Calculated properties

According to G0W0@ωB97X-D3(BJ)//ωB97X-D3(BJ), gaseous BHMe (name: hydrido(methyl)boron) (remark: not checked against measurements) has a vertical ionization energy from occupied level 1 (counted from the HOMO, degenerate levels as one) of 8.2 eV, a vertical ionization energy from occupied level 2 (counted from the HOMO, degenerate levels as one) of 12.7 eV, a vertical ionization energy from occupied level 3 (counted from the HOMO, degenerate levels as one) of 13.0 eV, a vertical ionization energy from occupied level 4 (counted from the HOMO, degenerate levels as one) of 14.6 eV, a vertical ionization energy from occupied level 5 (counted from the HOMO, degenerate levels as one) of 14.9 eV and a vertical ionization energy from occupied level 6 (counted from the HOMO, degenerate levels as one) of 16.0 eV. According to G0W0@ωB97X-D3(BJ)//ωB97X-D3(BJ), gaseous SiH2(NsBu2) (name: (di-sec-butylamido)dihydridosilicon) (remark: not checked against measurements) has a vertical ionization energy from occupied level 1 (counted from the HOMO, degenerate levels as one) of 7.0 eV, a vertical ionization energy from occupied level 2 (counted from the HOMO, degenerate levels as one) of 8.6 eV, a vertical ionization energy from occupied level 3 (counted from the HOMO, degenerate levels as one) of 9.6 eV, a vertical ionization energy from occupied level 4 (counted from the HOMO, degenerate levels as one) of 11.1 eV, a vertical ionization energy from occupied level 5 (counted from the HOMO, degenerate levels as one) of 11.2 eV and a vertical ionization energy from occupied level 6 (counted from the HOMO, degenerate levels as one) of 11.8 eV. According to G0W0@ωB97X-D3(BJ)//ωB97X-D3(BJ), gaseous S2Cl2 (name: disulfur dichloride) has a vertical ionization energy from occupied level 1 (counted from the HOMO, degenerate levels as one) of 10.2 eV, a vertical ionization energy from occupied level 2 (counted from the HOMO, degenerate levels as one) of 11.5 eV, a vertical ionization energy from occupied level 3 (counted from the HOMO, degenerate levels as one) of 12.5 eV, a vertical ionization energy from occupied level 4 (counted from the HOMO, degenerate levels as one) of 13.0 eV, a vertical ionization energy from occupied level 5 (counted from the HOMO, degenerate levels as one) of 14.6 eV and a vertical ionization energy from occupied level 6 (counted from the HOMO, degenerate levels as one) of 15.9 eV. At the G0W0@ωB97X-D3(BJ)//ωB97X-D3(BJ) level, gaseous PH2(NiPr2) (name: (diisopropylamino)phosphine) shows a vertical ionization energy from occupied level 1 (counted from the HOMO, degenerate levels as one) of 8.4 eV, a vertical ionization energy from occupied level 2 (counted from the HOMO, degenerate levels as one) of 9.4 eV, a vertical ionization energy from occupied level 3 (counted from the HOMO, degenerate levels as one) of 11.6 eV, a vertical ionization energy from occupied level 4 (counted from the HOMO, degenerate levels as one) of 12.1 eV, a vertical ionization energy from occupied level 5 (counted from the HOMO, degenerate levels as one) of 12.6 eV and a vertical ionization energy from occupied level 6 (counted from the HOMO, degenerate levels as one) of 12.9 eV. According to G0W0@ωB97X-D3(BJ)//ωB97X-D3(BJ), gaseous Zr(MeCp)Me (name: methyl(methylcyclopentadienyl)zirconium) (remark: not checked against measurements) has a vertical ionization energy from occupied level 1 (counted from the HOMO, degenerate levels as one) of 5.9 eV, a vertical ionization energy from occupied level 2 (counted from the HOMO, degenerate levels as one) of 6.3 eV, a vertical ionization energy from occupied level 3 (counted from the HOMO, degenerate levels as one) of 8.6 eV, a vertical ionization energy from occupied level 4 (counted from the HOMO, degenerate levels as one) of 9.0 eV, a vertical ionization energy from occupied level 5 (counted from the HOMO, degenerate levels as one) of 9.2 eV and a vertical ionization energy from occupied level 6 (counted from the HOMO, degenerate levels as one) of 12.7 eV. According to G0W0@ωB97X-D3(BJ)//ωB97X-D3(BJ), gaseous BCl(NMe2) (name: chloro(dimethylamido)boron) (remark: not checked against measurements) has a vertical ionization energy from occupied level 1 (counted from the HOMO, degenerate levels as one) of 8.1 eV, a vertical ionization energy from occupied level 2 (counted from the HOMO, degenerate levels as one) of 10.0 eV, a vertical ionization energy from occupied level 3 (counted from the HOMO, degenerate levels as one) of 11.9 eV, a vertical ionization energy from occupied level 4 (counted from the HOMO, degenerate levels as one) of 12.3 eV, a vertical ionization energy from occupied level 5 (counted from the HOMO, degenerate levels as one) of 12.5 eV and a vertical ionization energy from occupied level 6 (counted from the HOMO, degenerate levels as one) of 13.8 eV. According to G0W0@ωB97X-D3(BJ)//ωB97X-D3(BJ), gaseous Ti(SiH3)4 (name: tetrakis(silyl)titanium) (remark: not checked against measurements) has a vertical ionization energy from occupied level 1 (counted from the HOMO, degenerate levels as one) of 9.1 eV, a vertical ionization energy from occupied level 2 (counted from the HOMO, degenerate levels as one) of 10.5 eV, a vertical ionization energy from occupied level 3 (counted from the HOMO, degenerate levels as one) of 12.5 eV, a vertical ionization energy from occupied level 4 (counted from the HOMO, degenerate levels as one) of 17.5 eV and a vertical ionization energy from occupied level 5 (counted from the HOMO, degenerate levels as one) of 17.8 eV. At the G0W0@ωB97X-D3(BJ)//ωB97X-D3(BJ) level, gaseous Bi(OtBu) (name: (tert-butoxo)bismuth) (remark: not checked against measurements) shows a vertical ionization energy from occupied level 1 (counted from the HOMO, degenerate levels as one) of 7.6 eV, a vertical ionization energy from occupied level 2 (counted from the HOMO, degenerate levels as one) of 8.0 eV, a vertical ionization energy from occupied level 3 (counted from the HOMO, degenerate levels as one) of 9.7 eV, a vertical ionization energy from occupied level 4 (counted from the HOMO, degenerate levels as one) of 9.9 eV, a vertical ionization energy from occupied level 5 (counted from the HOMO, degenerate levels as one) of 10.2 eV and a vertical ionization energy from occupied level 6 (counted from the HOMO, degenerate levels as one) of 12.3 eV. According to G0W0@ωB97X-D3(BJ)//ωB97X-D3(BJ), gaseous Ir(OMe)2 (name: dimethoxoiridium) (remark: not checked against measurements; a ground state's spin is unsure) has a vertical ionization energy from occupied level 1 (counted from the HOMO, degenerate levels as one) of 8.1 eV, a vertical ionization energy from occupied level 2 (counted from the HOMO, degenerate levels as one) of 8.2 eV, a vertical ionization energy from occupied level 3 (counted from the HOMO, degenerate levels as one) of 8.4 eV, a vertical ionization energy from occupied level 4 (counted from the HOMO, degenerate levels as one) of 8.4 eV, a vertical ionization energy from occupied level 5 (counted from the HOMO, degenerate levels as one) of 8.9 eV and a vertical ionization energy from occupied level 6 (counted from the HOMO, degenerate levels as one) of 11.2 eV. According to G0W0@ωB97X-D3(BJ)//ωB97X-D3(BJ), gaseous ZrCl3(OEt) (name: trichloro(ethoxo)zirconium) (remark: not checked against measurements) has a vertical ionization energy from occupied level 1 (counted from the HOMO, degenerate levels as one) of 11.5 eV, a vertical ionization energy from occupied level 2 (counted from the HOMO, degenerate levels as one) of 11.6 eV, a vertical ionization energy from occupied level 3 (counted from the HOMO, degenerate levels as one) of 12.1 eV, a vertical ionization energy from occupied level 4 (counted from the HOMO, degenerate levels as one) of 12.2 eV, a vertical ionization energy from occupied level 5 (counted from the HOMO, degenerate levels as one) of 12.6 eV and a vertical ionization energy from occupied level 6 (counted from the HOMO, degenerate levels as one) of 13.1 eV. At the G0W0@ωB97X-D3(BJ)//ωB97X-D3(BJ) level, gaseous Mo(PF3)5 (name: pentakis(trifluorophosphine)molybdenum) (remark: not checked against measurements) shows a vertical ionization energy from occupied level 1 (counted from the HOMO, degenerate levels as one) of 9.0 eV, a vertical ionization energy from occupied level 2 (counted from the HOMO, degenerate levels as one) of 9.2 eV, a vertical ionization energy from occupied level 3 (counted from the HOMO, degenerate levels as one) of 12.3 eV, a vertical ionization energy from occupied level 4 (counted from the HOMO, degenerate levels as one) of 13.0 eV, a vertical ionization energy from occupied level 5 (counted from the HOMO, degenerate levels as one) of 13.6 eV and a vertical ionization energy from occupied level 6 (counted from the HOMO, degenerate levels as one) of 14.6 eV. At the G0W0@ωB97X-D3(BJ)//ωB97X-D3(BJ) level, gaseous ZrMeF2 (name: difluoro(methyl)zirconium) (remark: not checked against measurements) shows a vertical ionization energy from occupied level 1 (counted from the HOMO, degenerate levels as one) of 7.5 eV, a vertical ionization energy from occupied level 2 (counted from the HOMO, degenerate levels as one) of 10.3 eV, a vertical ionization energy from occupied level 3 (counted from the HOMO, degenerate levels as one) of 14.1 eV, a vertical ionization energy from occupied level 4 (counted from the HOMO, degenerate levels as one) of 14.6 eV, a vertical ionization energy from occupied level 5 (counted from the HOMO, degenerate levels as one) of 14.9 eV and a vertical ionization energy from occupied level 6 (counted from the HOMO, degenerate levels as one) of 15.3 eV.